{"compound": "SrGeF6 (strontium hexafluorogermanate)", "space_group": "R-3", "method": "HSE", "calculated band gap [eV]": 8.52}
{"compound": "Dy2NiSn6", "space_group": "Fm-3m", "method": "r²SCAN", "formation energy [eV/atom]": -0.22}